Simulation summary

compound, space group, case, functional, remark, result
baddeleyite-type HfO₂, -, "Ta(Hf), [defect] = 1×10²⁰ cm⁻³, q = +1, ignoring scattering from mobile carriers", r2SCAN + T-matrix and Boltzmann transport, this method missed its lab check on dopants that give free carriers; the defect's scattering is probably a little low; the change in the bonds probably reaches beyond the atoms calculated; the host's anharmonic force constants fit less well than usual, mean phonon-defect scattering rate τ⁻¹ at 1.5 THz from the force-constant perturbation V_K alone 0.19 ns⁻¹; mean phonon-defect scattering rate τ⁻¹ at 2 THz from the force-constant perturbation V_K alone 0.68 ns⁻¹; mean phonon-defect scattering rate τ⁻¹ at 3 THz from the force-constant perturbation V_K alone 4.6 ns⁻¹; mean phonon-defect scattering rate τ⁻¹ at 4 THz from the force-constant perturbation V_K alone 9.8 ns⁻¹; mean phonon-defect scattering rate τ⁻¹ at 6 THz from the force-constant perturbation V_K alone 14 ns⁻¹; mean phonon-defect scattering rate τ⁻¹ at 8 THz from the force-constant perturbation V_K alone 28 ns⁻¹
the second transition state in the aqueous cleavage of the Si-Si bond of Si(OH)F2-SiH3 (a cluster model of silicon) by HF, -, "3 further explicit waters, etchant at 1 mol/L, associative path; at this point: Si-Si breaks", B3LYP-D4/C-PCM, -, Si–Si distance to the leaving group 3.187 Å; magnitude of the imaginary vibrational frequency 176 cm⁻¹
gas-phase reaction [Ba(OH)2]2 → 2 Ba(OH)2, -, -, a collision-limit estimate on r2SCAN-D4//PBE0-D3(BJ), not checked against measurements, log10 of the upper limit to the high-pressure-limit rate constant (s⁻¹) at 200 °C -5.0; log10 of the upper limit to the high-pressure-limit rate constant (s⁻¹) at 300 °C -1.1; log10 of the upper limit to the high-pressure-limit rate constant (s⁻¹) at 400 °C 1.6
amorphous indium gallium zinc oxide with an atomic ratio of In:Ga:Zn = 2:3:1, -, "Zn atom (bonded to 5 O; to 6 O without the defect; 2.47 Å from the defect) at interstitial H (charge +1; as a hydroxyl; nearest metals Ga at 2.4 Å, In at 2.4 Å, Zn at 2.5 Å, Ga at 2.6 Å and Ga at 2.9 Å)", HSE06 on r2SCAN geometries, such values missed their lab check; a learned potential made the glass, nuclear quadrupole coupling constant C_Q of ⁶⁷Zn -19.3 MHz
InP (indium phosphide), F4̄3m, "Ga replacing P at a full screw dislocation, Burgers vector 1/2⟨110⟩, line along ⟨110⟩, core structure: glide set, reconstructed with a double period, one defect per 16.7 Å of line", dielectric-dependent r2SCAN hybrid on r2SCAN geometries, the same calculation in r2SCAN missed its lab check in Si, binding energy to the dislocation in charge state 0 (positive = attractive) 1.77 eV
"dried non-crystalline SiO₂ with strained, surface-exposed Si and free OH at an areal density of 1.4 nm⁻²", -, "C atom (bonded to H, N and C; one of 2 alike) of intact adsorbed pyridine, coverage 0.69 × 10¹⁴ cm⁻²", r2SCAN ΔSCF on r2SCAN+rVV10 geometries, "not checked against measurements; one small patch, and a learned potential made the glass; the surface is metastable, as it has a lower form", "initial-state part of the C 1s shift (relative to C bonded to H, N and C in gaseous pyridine) 2.25 eV"
fluorosilicate glass (SiOF) with 7% F (modelled as Si36F8O68), -, "reaction Si-O + HF → Si-F + H-O of one molecule with one Si-O bond, at one 1.63 Å bond picked for a low transition state, with the attacked Si bonded to 4 O, and the leaving O to 2 Si at an angle of 132° to the bond", r2SCAN+rVV10, this method missed its lab check on reaction energies; the glass is a bond-switching model, "ΔG_r (T = 25 °C, p_i = 1 bar for every gas) 0.58 eV; ΔG_r (T = 400 °C, p_i = 1 bar for every gas) 1.13 eV; ΔG_r (T = 900 °C, p_i = 1 bar for every gas) 1.84 eV"
reaction SbFBr₂(g) + e⁻ → SbFBr⁺(g) + Br(g) + 2e⁻, -, -, B2GP-PLYP-D3(BJ)//ωB97X-D3(BJ), not checked against measurements, thermochemical threshold E_th(0 K) 11.16 eV
isolated Cu adatom on single-layer MoSe₂, -, "adsorption only, no surface reaction", HSE06+D3(BJ)//r2SCAN+rVV10, the same calculation in r2SCAN+rVV10 missed its lab check, binding energy relative to the free atom (positive = bound) 1.38 eV
Si(100)-(2×1):H (one H on each dimer atom) with 1.7 H per nm² replaced by I, -, in-plane supercell area: 1.18 nm2, HSE06//r2SCAN+rVV10, r2SCAN+rVV10 missed its lab check on level shifts, HOMO level of the slab's upper half relative to vacuum -5.83 eV; E_CBM − E_vac for the slab's top half -3.98 eV
*CFO → *CO + *F over Ru(0001), -, -, optB88-vdW//rev-vdW-DF2, not checked against measurements, energy of reaction with all species adsorbed separately -1.11 eV
*Al(CH₃CH(CH₂)CH₃)3I → *Al(CH₃CH(CH₂)CH₃)2I + *CH₃CH(CH₂)CH₃ on Al₃Ti(110) (Al-terminated), -, -, harmonic transition-state theory on optB88-vdW//rev-vdW-DF2, the same calculation in rev-vdW-DF2 missed its lab check on barriers, "log10 of the forward rate constant in s⁻¹ at 200 °C 2.2; log10 of the forward rate constant in s⁻¹ at 300 °C 3.8; log10 of the forward rate constant in s⁻¹ at 400 °C 5.0; log10 k_b (s⁻¹ per site, unit coverages) at 300 °C 2.4"
amorphous InGaZnO4 (cooled at 270 K/ps), -, "O atom (bonded to 1 Ga and 3 Zn at 1.90 to 2.06 Å), defect-free, quenched sample 3", r²SCAN, such values missed their lab check; a learned potential made the glass, NQCC C_Q for ¹⁷O 2.32 MHz; asymmetry η_Q of the quadrupole coupling tensor 0.61
clean W(110), -, "reaction Hf(MeCp)2Me(OMe) → Hf(MeCp)2(OMe)* + Me* (Hf(MeCp)2Me(OMe) = methoxo(methyl)bis(methylcyclopentadienyl)hafnium) at a full inhibitor layer of 3-hexyne (bound by hexyne → C6H9* + ½ H2; 3.4 per nm²), 1.48 nm² periodic slab model", r2SCAN+rVV10, not checked against measurements, "transition-state energy relative to the separated reactants 2.38 eV; activation barrier from the adsorbed state 3.12 eV; ΔE_TS = E_TS(with inhibitor) − E_TS(without inhibitor), best site on each surface 5.46 eV"
OH* dissociation to H* and O* on the Si-terminated NbSi₂(101̄2) surface, -, -, optB88-vdW//rev-vdW-DF2, not checked against measurements; the surface itself rearranges, energy of reaction with all species adsorbed separately -0.75 eV
oxygen interstitial (O_i) in a-In-Ga-Zn-O with In:Ga:Zn = 1:4:1, -, "peroxide when q = 0, with d(O–In) = 2.19, 2.19 Å for one O, d(O–Ga) = 1.87 Å and d(O–In) = 2.27 Å for the other", HSE06 (relaxed in HSE06), "a learned potential made the glass; not checked against measurements, and a related check on crystals missed; the RPA puts such levels lower in energy; one site in one model; includes a lasting rearrangement of the glass", trap depth E_c − E_t (0/2-) 1.42 eV
"single K adatom on a defect-free, free-standing h-BN monolayer", -, -, RPBE on r2SCAN+rVV10 geometries, the same calculation in r2SCAN+rVV10 missed its lab check, "E_ads at the most favorable site, referenced to the isolated atom, positive for binding -0.08 eV; transition-state energy for penetration relative to the free atom 10.50 eV"
aqueous H₂O₂/H₃O⁺ oxidation of the Ge-Si bond in the SiGe model cluster GeH₂(SiH₃)-SiH₃, -, "+3 explicit H2O, [preassociated etchant] = 1 M, one-step oxidation", B3LYP-D4/C-PCM, this method missed its lab check; ωB97M-V's barriers for Ge and SiGe are far above those from measured etch rates, G(top) − G(bottom) at 25 °C for the two points that set the ωB97M-V barrier 120.7 kJ/mol
surface reaction CH₂CC_ads → CH₂_ads + C2_ads over Mo(111), -, -, RPBE//rev-vdW-DF2, not checked against measurements, energy of reaction with all species adsorbed separately -0.02 eV
Y adatom on Al/Y-terminated D019 Al3Y(0001), -, ideal bulk-truncated surface, r²SCAN, not checked against measurements; may include the magnetism of the slab's underside; uses lower magnetic states in which it wasn't relaxed; this ideal face wouldn't be stable in equilibrium, Vineyard prefactor 400 THz; modulus of the imaginary vibrational frequency at the saddle point 1.8 THz
aqueous acid–base equilibrium [SnCl(OH)₃(H₂O)₂] ⇌ H⁺ + [SnCl(OH)₄(H₂O)]⁻, -, -, r2SCAN-D4/SMD//B3LYP-D4 with 12 explicit outer waters, the same calculation in ωB97M-V/SMD missed its lab check; the method's mean absolute error on like measurements is 2.6 log units, pK_a at 25 °C 5.2
single gas-phase pair of neutral C and Ni atoms, -, "lowest electronic state found, relative to the separated-atom limit", scalar-relativistic LDA, not checked against measurements, potential energy of interaction with the atoms 0.8 Å apart 48.31 eV; potential energy of interaction with the atoms 0.9 Å apart 25.21 eV; potential energy of interaction with the atoms 1 Å apart 11.97 eV; potential energy of interaction with the atoms 1.1 Å apart 3.980 eV; potential energy of interaction with the atoms 1.2 Å apart -0.890 eV; potential energy of interaction with the atoms 1.3 Å apart -3.746 eV
the gas-phase reaction HCl + Si(OCH3)(OSiH3)3 → Si(OH)(OSiH3)3 + CH3Cl, -, second reactant: a molecular model of a methoxy group; surface modeled: silica, ωB97X-D3(BJ), -, "length of the new hydrogen–oxygen bond in the first reaction product 0.96 Å; H–O Mayer bond order in the first product (new bond) 0.93; C–Cl internuclear separation for the new bond in the second-listed product 1.77 Å; C-Cl Mayer BO (bond formed, product 2) 0.97; Hirshfeld charge on C in the second product -0.08 e"
otherwise H-saturated Si(001)(2×1), -, "reaction SiH4(g) → SiH3* + H* (dissociative adsorption) at the two atoms of one dimer (bare Ge and bare Ge), 2.36 nm² simulation cell", r2SCAN+rVV10, this method missed its lab check on barriers, activation energy from the adsorbed state 0.48 eV; transition-state energy relative to the separated reactants 0.18 eV; activation energy for the back reaction 2.00 eV; overall energy barrier (largest rise from any state to a later one) 0.48 eV
t-Hf₀.₅Zr₀.₅O₂ (space group P42/nmc) with 3.12% Si on cation sites and 1.56% uncompensated V_O per O site, -, "stress-free, Zr₁₆Hf₁₅SiO₆₃ SQS supercell, one configuration", r2SCAN+rVV10, -, O effective coordination number 3.2; average length of bonds to O 2.111 Å
fluorinated (1̄11) surface of monoclinic HfO₂ with 18.3 F atoms per nm², -, "reaction Hf(acac)* + F* + Hacac(g) → Hf(acac)2* + HF(g) at a top Hf atom (originally bonded to already come out onto the surface, 6.3 Å from its site, and has 6 F), rebuilt surface structure, A_cell = 1.31 nm²", ωB97M-V//r2SCAN+rVV10, "not checked against measurements; the surface has many rebuilt forms, and lower ones may exist; the surface is metastable, as it has a lower form", ΔE_rxn for the ligand-uptake step -0.89 eV
In₂O₃ glass, -, "reaction In-O + H2O → In-OH + H-O of one molecule with one In-O bond, local geometry of one site picked for low-energy transition and final states: 2.07 Å bond from the attacked In (5 O ligands) to the leaving O (bound to 3 In, angles to the bond 90° and 143°)", PBE0-D3(BJ) on r2SCAN+rVV10 geometries, a learned potential made the glass; the attacked bond doesn't fully break; a higher saddle may lie on the way, calculated HOMO–LUMO gap of the transition-state cell at Γ 2.78 eV
single Ru adatom on Cu(111) with 0.25 ML Mg substituted into the top layer, -, -, GGA-PBEsol, not checked against measurements; functionals disagree on its spin; the added element's arrangement is assumed, "minimum activation energy for surface diffusion by hopping 0.875 eV; E_a (exchange mechanism, adatom with surface atom) 0.890 eV"
"Ga adatom on free-standing N-doped monovacancy graphene, with the 3 atoms around the C vacancy replaced by N", -, at the highest point of the minimum-energy path through the sheet, r2SCAN+rVV10, -, out-of-plane distance from the centre plane of the sheet 0.01 Å; q_Bader(Ga) 1.71 e; site-projected moment of Ga (Hirshfeld scheme) 0.01 Bohr magnetons; total magnetisation 0.99 Bohr magnetons; d_min(Ga–N) 1.70 Å; deformation energy of the sheet 1.93 eV
third intermediate in the aqueous cleavage of the Si-O bond of Si(OH)2F-OSi(OH)3 (a cluster model of SiO2) by NH3, -, "3 further explicit waters, etchant at 1 mol/L, associative path; at this point: adduct", B3LYP-D4/C-PCM, -, interatomic distance r(Si-O) for the bond to the departing group 1.987 Å; d(Si–N) of the new bond 1.943 Å; ∠(new ligand–central atom–leaving group) 178 deg
bare TiN(100), -, "reaction HfCpCl3 → C5H4Cl3Hf* + H* (by C-H scission, with the H going to the surface's N; HfCpCl3 = trichloro(cyclopentadienyl)hafnium), 1.16 nm² cell", RPBE//r2SCAN+rVV10, not checked against measurements, reaction energy from the separated reactants to the adsorbed products 0.96 eV
"hydroxylated monoclinic ZrO2(-111), with 4.5 bridging OH per nm²", -, "surface O atom (bonded to H and Zr; accepting an H bond from N; 0.8 Å above the adsorbate-free surface's top heavy atom) beside intact adsorbed aniline, coverage 0.75 per nm²", r2SCAN on r2SCAN+rVV10 geometries, a bond of the surface opens, O Bader charge (ground state) -1.28 e; Bader charge of O with the core hole (hole charge included) -0.79 e